Computed values

Within HSE06 hybrid DFT, KTl2Ni2F7 [I4/mmm, No. 139] is found to have a maximum magnitude of the atomic-sphere moment μ(Ni) of 1.74 Bohr magnetons. Within HSE06 hybrid DFT, Ti2Te [C2/m] is found to have a maximum magnitude of the atomic-sphere moment μ(Ti) of 0.99 Bohr magnetons. Within HSE06 hybrid DFT, CuC10N2H6I4Br2 [P-1, No. 2] is found to have a maximum magnitude of the atomic-sphere moment μ(Cu) of 0.61 Bohr magnetons. Within HSE06 hybrid DFT, SrCrF6 [R-3, No. 148] is found to have a maximum magnitude of the atomic-sphere moment μ(Cr) of 1.64 Bohr magnetons. Within HSE06 hybrid DFT, Ra2MnWO6 [Fm-3m] is found to have a maximum magnitude of the atomic-sphere moment μ(Mn) of 4.31 Bohr magnetons. Cu3ZnW4O16 [P1, No. 1] was studied in HSE06 hybrid DFT, where its maximum magnitude of the atomic-sphere moment μ(Cu) equals 0.78 Bohr magnetons. Within HSE06 hybrid DFT, CrP4O12 [P2_1, No. 4] is found to have a maximum magnitude of the atomic-sphere moment μ(Cr) of 1.78 Bohr magnetons. MnCr2F8 [I-42m] was studied in HSE06 hybrid DFT, where its maximum magnitude of the atomic-sphere moment μ(Mn) equals 4.24 Bohr magnetons and its maximum magnitude of the atomic-sphere moment μ(Cr) equals 2.42 Bohr magnetons. CeTaO4 (cerium tantalate) [I4_1/a, No. 88] was studied in HSE06 hybrid DFT, where its maximum magnitude of the atomic-sphere moment μ(Ce) equals 0.95 Bohr magnetons. Within HSE06 hybrid DFT, α-VO(HPO4)·2H2O is found to have a maximum magnitude of the atomic-sphere moment μ(V) of 0.73 Bohr magnetons and a maximum magnitude of the atomic-sphere moment μ(O) of 0.10 Bohr magnetons. NaAgInF6 [P4_2nm, No. 102] was studied in HSE06 hybrid DFT, where its maximum magnitude of the atomic-sphere moment μ(Ag) equals 0.66 Bohr magnetons. Within HSE06 hybrid DFT, ThU4O10 [C2] is found to have a maximum magnitude of the atomic-sphere moment μ(U) of 1.71 Bohr magnetons. Within HSE06 hybrid DFT, Li2BaIrBr8 [P2/m, No. 10] is found to have a maximum magnitude of the atomic-sphere moment μ(Ir) of 0.53 Bohr magnetons. NaMoF6 [C2/m, No. 12] was studied in HSE06 hybrid DFT, where its maximum magnitude of the atomic-sphere moment μ(Mo) equals 0.53 Bohr magnetons. β-nickel pyroarsenate [C2/m, No. 12] was studied in HSE06 hybrid DFT, where its maximum magnitude of the atomic-sphere moment μ(Ni) equals 1.74 Bohr magnetons. Within HSE06 hybrid DFT, LiMnFeF6 [P321, No. 150] is found to have a maximum magnitude of the atomic-sphere moment μ(Mn) of 4.23 Bohr magnetons and a maximum magnitude of the atomic-sphere moment μ(Fe) of 4.10 Bohr magnetons.